Computed values

O monomer on Re(0001)
functional: RPBE
remark: the same calculation in r2SCAN+rVV10 missed its lab check on barriers
lowest hopping diffusion barrier: 0.777 eV

single Ru adatom on a single pseudomorphic layer of Cu on Pt(111)
functional: RPBE
remark: not checked against measurements; the adatom is metastable, as it's lower once it enters or rearranges the surface; it's partly embedded in the top layer; functionals disagree on its spin; the added element's arrangement is assumed
lowest hopping diffusion barrier: 0.067 eV
E_a for exchange with a surface atom: 0.039 eV

In monomer on Ir(111)
functional: GGA-PBEsol
remark: the same calculation in r2SCAN+rVV10 missed its lab check on barriers
lowest hopping diffusion barrier: 0.064 eV

isolated Hf atom adsorbed on the clean α-Al2O3(0001) surface
functional: GGA-PBEsol
remark: the same calculation in r2SCAN+rVV10 missed its lab check on barriers; a lower site may have been missed; the adatom is metastable, as it's lower once it enters or rearranges the surface; it may sink or react before it hops
lowest hopping diffusion barrier: 1.294 eV

a single Zn adatom on Cu(111)
functional: RPBE
remark: the same calculation in r2SCAN+rVV10 missed its lab check on barriers
lowest hopping diffusion barrier: 0.044 eV

a single Ag adatom on Ru(10-10)
functional: r²SCAN+rVV10
remark: this method missed its lab check on barriers; the slab's magnetism may be an artefact
lowest hopping diffusion barrier: 0.140 eV
second-lowest directional hopping barrier for surface diffusion: 0.674 eV

Cl monomer on Ta(100)
functional: GGA-PBEsol
remark: the same calculation in r2SCAN+rVV10 missed its lab check on barriers
lowest hopping diffusion barrier: 0.248 eV